When TaSiO4 (space group No. 5) is calculated with DFT (r2SCAN), the calculated band gap is 0.00 eV.
When InBS3 (space group No. 169) is calculated with r²SCAN+rVV10, the mean atomic volume is 20.8 Å³/atom.
When Au2Ir2Te5 (space group C2/m) is calculated with r²SCAN+rVV10, the net spin moment is 0.00 μB per atom.
We ran DFT (r2SCAN) on NiTi2NbN4 (space group No. 8) and found that its maximum local magnetic moment is 0.87 μ_B, its saturation magnetisation μ_0M_s is 0.13 T, its absolute spin polarisation at the Fermi level is 37 % and its energy advantage of parallel spin alignment over the best alternative arrangement is 120.8 meV per magnetic atom.